First-principles data

TiNb3C3 in R3m was studied in r2SCAN+SOC, where its density of states within about 0.4 eV of the Fermi level equals 0.471 states/eV per atom.

A S$_{N}$ center (next to 3 Mo and 3 Ru) in Mo2 N4 Ru1 Ti1 in #164 (1 in 16) was studied in optB86b-vdW, where its density of states within about 0.4 eV of the Fermi level equals 0.621 states/eV per atom.

Within r2SCAN, As1 Co1 Ni1 in #189 is found to have a density of states within about 0.4 eV of the Fermi level of 0.794 states/eV per atom.

Within AM05, a neutral Mo$_{Nb}$ center in Mo5 Nb2 V5 in #12 (36-atom cell) is found to have a density of states within about 0.4 eV of the Fermi level of 0.905 states/eV per atom.

Within r2SCAN+SOC, a neutral H$_{i}$ center in Al1 As1 In2 N2 in #156 (24-atom cell) is found to have a density of states within about 0.4 eV of the Fermi level of 0.085 states/eV per atom.

Within HSE06, a sheet of Mn1 Sb1 Te1 is found to have a density of states within about 0.4 eV of the Fermi level of 0.390 states/eV per atom, a spin polarisation near the Fermi level of 27.77 % and a largest spin moment on one atom of 3.716 μB.

Pb substituting for Mg (site 5 of 7) in Mg14ZrAl in Amm2 (1 in 28) was studied in PBEsol, where its density of states within about 0.4 eV of the Fermi level equals 0.483 states/eV per atom.

A neutral Sc vacancy (site 3 of 3) in Sc5Rh6Ga in Immm (24-atom cell) was studied in LDA, where its density of states within about 0.4 eV of the Fermi level equals 0.353 states/eV per atom.

Ag4Cu5 in P3m1 was studied in vdW-DF2, where its density of states within about 0.4 eV of the Fermi level equals 0.302 states/eV per atom.

Within r2SCAN, a Zn$_{Co}$ center (site 5 of 5) in Ag3 Co5 in #156 (5% Zn) (remark: doubtful: the cells may differ in a second way, such as a distortion that only some of them made, so their differences needn't come from the stated change) is found to have a density of states within about 0.4 eV of the Fermi level of 0.724 states/eV per atom, a spin polarisation near the Fermi level of -63.25 %, a net spin moment of the cell of 36.21 μB and a largest spin moment on one atom of 2.058 μB.

thulium trihydride in #194 was studied in OFR2, where its density of states within about 0.4 eV of the Fermi level equals 0.591 states/eV per atom, its spin polarisation near the Fermi level equals -91.03 % and its largest spin moment on one atom equals 1.749 μB.

Within r2SCAN+rVV10, a neutral Ir vacancy (site 1 of 3) in Sc3Ir2Co in P-3m1 (36-atom cell) is found to have a density of states within about 0.4 eV of the Fermi level of 0.455 states/eV per atom, a spin polarisation near the Fermi level of -5.64 %, a net spin moment of the cell of 1.913 μB and a largest spin moment on one atom of 1.247 μB.

A Na$_{Ca}$ center in Ca2 Ga4 Pt1 Zn3 in #115 (1 in 8) was studied in r2SCAN, where its density of states within about 0.4 eV of the Fermi level equals 0.367 states/eV per atom.

A neutral Ti$_{Ta}$ center in Al1 C4 Ta1 Ti6 in #187 (48-atom cell) was studied in r2SCAN, where its density of states within about 0.4 eV of the Fermi level equals 0.447 states/eV per atom.

Within MS1, a neutral H$_{i}$ center in Rh1 Ru1 Ti2 in #225 (32-atom cell) is found to have a density of states within about 0.4 eV of the Fermi level of 0.835 states/eV per atom.

Within PBEsol, Co2 Cu6 Ni1 Pt1 in #6 is found to have a density of states within about 0.4 eV of the Fermi level of 0.752 states/eV per atom, a spin polarisation near the Fermi level of -39.73 %, a shear modulus (Hill average) of 77.50 GPa, a Young's modulus (Hill average) of 205.6 GPa, a highest zone-centre vibration of the computed cell of 289.6 cm⁻¹ and a largest spin moment on one atom of 1.613 μB.

A neutral V$_{W}$ center (site 2 of 3) in Mo3 N7 Ta1 W3 in #8 (42-atom cell) was studied in HISS, where its density of states within about 0.4 eV of the Fermi level equals 0.338 states/eV per atom.

Within optB88-vdW, Cu2 Ga2 Mg1 Sr1 in #12 is found to have a density of states within about 0.4 eV of the Fermi level of 0.387 states/eV per atom.

NbSi4C5 in R3m was studied in GFN1-xTB (tight binding), where its density of states within about 0.4 eV of the Fermi level equals 0.329 states/eV per atom.

2H-tantalum diselenide was studied in SCAN+rVV10, where its density of states within about 0.4 eV of the Fermi level equals 0.651 states/eV per atom.

Within PBEsol, As1 Pb1 Sb1 Zn1 in #24 is found to have a density of states within about 0.4 eV of the Fermi level of 0.194 states/eV per atom.

Al1 V3 in #223 was studied in OFR2, where its density of states within about 0.4 eV of the Fermi level equals 1.384 states/eV per atom, its spin polarisation near the Fermi level equals -6.90 % and its largest spin moment on one atom equals 0.354 μB.

Within vdW-DF2, Al5 Ni4 Ru1 in #123 is found to have a density of states within about 0.4 eV of the Fermi level of 0.476 states/eV per atom.

Within PBEsol, a neutral V$_{Ni}$ center in Al2 Ni1 Pd3 Zr2 in #156 (32-atom cell) is found to have a density of states within about 0.4 eV of the Fermi level of 0.627 states/eV per atom.

Within r2SCAN, a S$_{B}$ center (site 2 of 2) in Al1 B8 Nb2 Ta1 in #191 (1 in 32) is found to have a density of states within about 0.4 eV of the Fermi level of 0.277 states/eV per atom.

Within HSE12s, Ni1 Se6 V2 in #12 is found to have a density of states within about 0.4 eV of the Fermi level of 0.153 states/eV per atom.

Within r2SCAN+rVV10, TaW3Se8 in Pmm2 is found to have a density of states within about 0.4 eV of the Fermi level of 0.259 states/eV per atom.

Within LDA, Cd5 Hg1 O6 in #12 (remark: doubtful) is found to have a density of states within about 0.4 eV of the Fermi level of 0.293 states/eV per atom.

Within r2SCAN, a Sb$_{Te}$ center in Cu2 Mg1 Sn1 Te4 in #111 (1 in 16) is found to have a density of states within about 0.4 eV of the Fermi level of 0.302 states/eV per atom.

A neutral Sr vacancy in SrNi2Sb2 in P4/nmm (30-atom cell) was studied in PBEsol, where its density of states within about 0.4 eV of the Fermi level equals 0.614 states/eV per atom.

Co4 Ir2 Ni1 Rh1 in #123 was studied in r2SCAN, where its density of states within about 0.4 eV of the Fermi level equals 0.929 states/eV per atom, its spin polarisation near the Fermi level equals -47.98 % and its largest spin moment on one atom equals 2.167 μB.

Cu2 Pd1 Sn2 in #187 was studied in r2SCAN, where its density of states within about 0.4 eV of the Fermi level equals 0.293 states/eV per atom.